Computed values

Ge-Ge bond oxidation of Ge(GeH3)3-GeH3 (germanium cluster model) by H2O2 with HF in aqueous solution, 3 further explicit waters, etchant at 1 mol/L, its parts already together, one-step oxidation / B3LYP-D4/C-PCM (remark: this method missed its lab check; B3LYP-D4 and ωB97M-V disagree, so the saddle may be misplaced; ωB97M-V's barriers for Ge and SiGe are far above those from measured etch rates) / Gibbs free energy increase at 25 °C between the two points that define the ωB97M-V barrier: 131.9 kJ mol⁻¹
hexagonal La2O3 in P-3m1, Si on La's site next to interstitial H, charge 0, Cs symmetry / HSE06 at r²SCAN's lattice / H–La separation averaged over 3 neighbours of the defect's hydrogen atom (70-site supercell, single-k-point sampling): 2.490 Å / Si–O separation averaged over 4 neighbours of the defect's silicon atom (70-site supercell, single-k-point sampling): 1.649 Å
cuprite cuprous oxide, interstitial Ni atom (Ni(i)), in the lowest form on its migration path / DD-r²SCAN (remark: a rival form or path lies close; not checked against measurements) / minimum principal component of the elastic dipole tensor for q = 0 (positive = expansive): 0.3 eV / P2 (q = 0), elastic dipole tensor eigenvalue with P1 ≤ P2 ≤ P3 (positive for expansion): 2.6 eV / P1 in the 0 charge state (elastic dipole principal values ordered P1 ≥ P2 ≥ P3, positive for dilatation of the crystal): 6.3 eV
wurtzite GaN co-doped with Ca (8.33% of cation sites) and Hf (8.33% of cation sites), (0001) film at 0% biaxial strain, one quasi-random Ga40Ca4Hf4N48 cell, uniform polarization reversal through the layered hexagonal structure / DFT-PBEsol (remark: not checked against measurements) / ferroelectric switching barrier: 415.2 meV per formula unit / end-point energy difference of the switching path (final minus initial) at fixed dopant arrangement: 12.4 meV per formula unit / ½ΔP on switching, c-axis component: 123.4 μC/cm²
periclase (magnesium oxide), Ga–Ga complex (GaMg–GaMg), charge -1, spin 1/2, about C2h symmetry, nucleus: Ga with 5 O at 2.13 to 2.44 Å, part of the defect and with the most spin, mean of 2 alike / DFT-HSE06 (remark: this charge is never the stable one) / ⁶⁹Ga nuclear quadrupole coupling eQV_zz/h: 7.70 MHz / nuclear quadrupole coupling asymmetry η: 0.64 / ∫(ρ↑ − ρ↓) dV over the atom's Voronoi cell: 0.259 electrons / s-projected spin magnetization within the atom's PAW sphere: 0.256 electrons / integrated p spin density inside the atomic PAW sphere: 0.011 electrons / d contribution to the site's PAW-sphere spin magnetisation: -0.002 electrons
dissociation of SiF3I* into SiF3* and I* on the Si-terminated HfSi(210) surface (lattice parameters b < c < a) / harmonic transition-state theory on optB88-vdW//rev-vdW-DF2 (remark: the same calculation in rev-vdW-DF2 missed its lab check on barriers) / log₁₀ of the forward rate constant kf (s⁻¹) at 200 °C: 10.6 / log₁₀ of the forward rate constant kf (s⁻¹) at 300 °C: 10.8 / log₁₀ of the forward rate constant kf (s⁻¹) at 400 °C: 11.0 / log10 kb (s⁻¹ per site, unit coverages) at 300 °C: -1.9 / base-10 logarithm of the reactive sticking coefficient at 300 °C: 0.0
shorted capacitor with a tetragonal PbTiO3 (001) ferroelectric layer (P4mm) on SrRuO3(001) with SrO termination and under Pt(001), 17 cation planes thick, ending in TiO2, cubic perovskite SrRuO3 and fcc Pt strained to fit the film, abrupt single-domain model, polarized away from the top interface, at the interface that the polarization points toward / r²SCAN+rVV10 (remark: not checked against measurements) / areal density of Ti(film)–O(electrode) contacts: 6.6 per nm² / length of the shortest contact between titanium in the film and oxygen in the electrode: 1.80 Å / mean separation of film Ti and electrode O atoms in contact across the interface: 1.80 Å / areal density of O(film)–Sr(electrode) contacts: 26.6 per nm² / length of the shortest contact between oxygen in the film and strontium in the electrode: 2.98 Å / mean separation of film O and electrode Sr atoms in contact across the interface: 2.98 Å
MoSi2 in I4/mmm, cleavage through a sheet of Sn on Si sites in the (001) plane, C11b structure, 2.44 Sn per nm² or 1 per 4 primitive cells of the plane, neutral cell, cut between atomic planes 1.33 Å apart, with Si outermost on both sides / DFT-r2SCAN (remark: not checked against measurements) / change in work of separation per Sn solute atom vs. the undoped crystal, without surface relaxation: -1.56 eV / σ_max of the rigid traction–separation curve: 31.0 GPa / relative change in cohesive strength (peak traction) vs. the pure crystal: -12.3 %